Simulation summary

Calculations on rock-salt GaN (Fm-3m) (-4.5% biaxial strain in the (001) plane, other dimensions held) with DFT-PBE yield a ⟨d$_{NN}$⟩ of 2.041 Å, a minimum distance from Ga to its nearest neighbors of 2.041 Å and a distance from Ga to its farthest first-shell neighbor of 2.137 Å. With DFT-PBE, we obtain for ordered In$_{0.25}$Al$_{0.75}$P$_{0.5}$As$_{0.5}$ (Pmm2) (on the lattice of GaAl3P2As2) a ⟨d$_{NN}$⟩ of 2.402 Å and a mean In-site bond distance (CN = 4) of 2.545 Å. With PBE+D3(BJ), we obtain for TiS2 (P-3m1) (on the lattice of SnS2) a ⟨d$_{NN}$⟩ of 2.489 Å and a mean Ti-site bond distance (CN = 6) of 2.489 Å. Calculations on CoOPtSe (R3m) (+2.25% uniaxial strain along [1-100], other dimensions held) with DFT-PBE yield a ⟨d$_{NN}$⟩ of 2.082 Å, a minimum distance from Pt to its nearest neighbors of 1.999 Å and a distance from Pt to its farthest first-shell neighbor of 1.999 Å. With DFT-r2SCAN, we obtain for cadmium gallium sulfide (Fd$\bar{3}$m) (+2.4% uniaxial strain along [001], other dimensions held) a ⟨d$_{NN}$⟩ of 2.484 Å, a minimum distance from S to its nearest neighbors of 2.478 Å and a distance from S to its farthest first-shell neighbor of 2.524 Å. Calculations on lithium tetrathiophosphate (I$\bar{4}$2m) (+2% uniaxial strain along [110], other dimensions held) with DFT-PBEsol yield a ⟨d$_{NN}$⟩ of 2.202 Å, a minimum distance from P to its nearest neighbors of 2.056 Å and a distance from P to its farthest first-shell neighbor of 2.058 Å. With DFT-PBEsol, we obtain for BiIn$_2$LaO$_6$ (P$\bar{3}$m1) (-2.4% biaxial strain in the (0001) plane, other dimensions held) a ⟨d$_{NN}$⟩ of 2.140 Å, a minimum distance from In to its nearest neighbors of 2.069 Å and a distance from In to its farthest first-shell neighbor of 2.125 Å. With DFT-PBE, we obtain for ordered GaP$_{0.5}$Sb$_{0.5}$ (P3m1) (on the lattice of Ga2AsSb) a ⟨d$_{NN}$⟩ of 2.518 Å and a mean P-site bond distance (CN = 4) of 2.520 Å. Calculations on GaS$_3$Sb (R3c) (at 0.5 GPa) with DFT-PBEsol (remark: doubtful) yield a ⟨d$_{NN}$⟩ of 2.416 Å. Calculations on vanadium hemicarbide (Fd$\bar{3}$m) (on the lattice of Ti2C) with DFT-PBEsol yield a ⟨d$_{NN}$⟩ of 2.064 Å and a mean V-site bond distance (CN = 3) of 2.064 Å. With DFT-PBEsol, we obtain for Co$_4$NiSi$_{10}$ (I4/mmm) (-3% biaxial strain in the (110) plane, other dimensions held) a ⟨d$_{NN}$⟩ of 2.248 Å, a minimum distance from Co to its nearest neighbors of 2.235 Å and a distance from Co to its farthest first-shell neighbor of 2.270 Å. Calculations on ordered Pb$_2$AlTa$_{0.5}$Nb$_{0.5}$O$_6$ (I4/mmm) (on the lattice of Ba4Al2TaNbO12) with DFT-PBE yield a ⟨d$_{NN}$⟩ of 2.145 Å and a mean Pb-site bond distance (CN = 12) of 2.863 Å.